DFT results

Cd2ZnTe3 (space group C2) was studied in PET-MAD-S 1.6 (machine-learned potential), where its formation enthalpy equals -0.6 eV per atom.
monoclinic Hf2Ti3Si4 (space group P2_1/c) was studied in r2SCAN meta-GGA, where its formation enthalpy equals -0.9 eV per atom.
rhombohedral Mg3HgTe3Se (space group R3m) was studied in r2SCAN meta-GGA, where its formation enthalpy equals -0.9 eV per atom.
Within HSE06 hybrid DFT, tetragonal Zr2Zn3 (space group P4/mbm) (remark: doubtful: it includes the strain energy of another functional's geometry) is found to have a formation enthalpy of -0.3 eV per atom.
Within r2SCAN meta-GGA, orthorhombic Ti5NbC2As2 (space group Amm2) is found to have a formation enthalpy of -1.0 eV per atom.
orthorhombic Zr2Sn (space group Pnma) was studied in HSE06 hybrid DFT (remark: doubtful: it includes the strain energy of another functional's geometry), where its formation enthalpy equals -0.5 eV per atom.
Within DFT-LDA, monoclinic InGaAlP3 (space group Cc) (remark: doubtful: it includes the strain energy of another functional's geometry) is found to have a formation enthalpy of -0.4 eV per atom.
trigonal LaHfSbO6 (space group P312) was studied in HSE06 hybrid DFT, where its formation enthalpy equals -2.9 eV per atom.
U2SiGeO8 (space group I-4) was studied in r2SCAN meta-GGA (remark: doubtful: it includes the strain energy of another functional's geometry), where its formation enthalpy equals -3.0 eV per atom.
cubic ZrNi2 (space group Fd-3m) was studied in HSE06 hybrid DFT (remark: doubtful: it includes the strain energy of another functional's geometry), where its formation enthalpy equals -0.3 eV per atom.
Within HSE06 hybrid DFT, trigonal Ta3Nb4C3N4 (space group P3m1) (remark: doubtful: it includes the strain energy of another functional's geometry) is found to have a formation enthalpy of -0.9 eV per atom.
Within GGA-PBEsol, hexagonal Mg4Pt2GaSi (space group P-6m2) is found to have a formation enthalpy of -0.7 eV per atom.
trigonal CsK2At3 (space group P-3m1) was studied in HSE06 hybrid DFT, where its formation enthalpy equals -1.7 eV per atom.
Within GGA-PBEsol, Ni6SnTeSe (space group I4mm) is found to have a formation enthalpy of -0.2 eV per atom.
Within BEEF-vdW, trigonal TaNbMo2P4 (space group P3m1) is found to have a formation enthalpy of -0.8 eV per atom.
ScWO4 (space group Cmmm) was studied in TM (remark: doubtful: it includes the strain energy of another functional's geometry), where its formation enthalpy equals -2.6 eV per atom.
Within GGA-PBEsol, tetragonal Mg4SnSb (space group P4/mmm) is found to have a formation enthalpy of -0.2 eV per atom.
Within r2SCAN meta-GGA, monoclinic Mn2TiS4 (space group C2/m) (remark: doubtful) is found to have a formation enthalpy of -1.2 eV per atom.
monoclinic MgBi2 (space group C2/m) was studied in GGA-PBEsol, where its formation enthalpy equals -0.1 eV per atom.
orthorhombic Mg3PdAl (space group Pmmn) was studied in optB88-vdW (remark: doubtful: it includes the strain energy of another functional's geometry), where its formation enthalpy equals -0.4 eV per atom.
Within r2SCAN+SOC, tetragonal Ta3NbMo2 (space group P4/mmm) (remark: doubtful: it includes the strain energy of another functional's geometry) is found to have a formation enthalpy of -0.1 eV per atom.
orthorhombic Zr2CuGe4 (space group Cmcm) was studied in SG4 (remark: doubtful: it includes the strain energy of another functional's geometry), where its formation enthalpy equals -0.7 eV per atom.
Within GGA-PBEsol, cubic ZrCu2Ga (space group Fm-3m) is found to have a formation enthalpy of -0.3 eV per atom.
TaMoRuRh5 (space group Amm2) was studied in r2SCAN meta-GGA, where its formation enthalpy equals -0.4 eV per atom.